Computed values

Formula, Case, Theory, Remark, Result
gaseous AuCl(PMe3), name: chloro(trimethylphosphine)gold, r²SCAN-D4//ωB97X-D3(BJ), not checked against measurements, ionization energy without geometry relaxation 8.84 eV; ionization energy (adiabatic) 8.59 eV
gaseous AlF3(NHMe2), name: (dimethylamine)trifluoroaluminium, ωB97M-V//ωB97X-D3(BJ), not checked against measurements, ionization energy without geometry relaxation 12.23 eV; adiabatic ionisation energy (cation relaxes to weakly associated fragments) 9.70 eV
gaseous Hf(CF3)(OMe)3, name: trimethoxo(trifluoromethyl)hafnium, r²SCAN-D4//ωB97X-D3(BJ), not checked against measurements, ionization energy without geometry relaxation 9.14 eV; IE_ad (rearranged cation structure) 8.53 eV
gaseous ZnMe(OMe), name: methoxo(methyl)zinc, r²SCAN-D4//ωB97X-D3(BJ), not checked against measurements, ionization energy without geometry relaxation 9.25 eV; ionization energy (adiabatic) 8.92 eV
gaseous ZnEt(SH), name: ethyl(sulfanyl)zinc, CCSD(T)//ωB97X-D3(BJ), not checked against measurements, ionization energy without geometry relaxation 9.43 eV; ionization energy (adiabatic) 9.12 eV; adiabatic electron affinity 0.06 eV; VDE of the anion 0.96 eV
gaseous SiMeCl3, name: trichloro(methyl)silane, PBE0-D3(BJ)//ωB97X-D3(BJ), not checked against measurements, ionization energy without geometry relaxation 11.15 eV; ionization energy (adiabatic) 10.58 eV; VDE of the anion 2.53 eV
gaseous C2H5, name: ethyl radical, CCSD(T)//ωB97X-D3(BJ), not checked against measurements, ionization energy without geometry relaxation 8.54 eV
gaseous MnOCl, name: chlorooxomanganese, ωB97M-V//ωB97X-D3(BJ), not checked against measurements; spin-contaminated, ionization energy without geometry relaxation 10.58 eV; vertical EA 2.45 eV; adiabatic electron affinity 2.60 eV; VDE of the anion 2.77 eV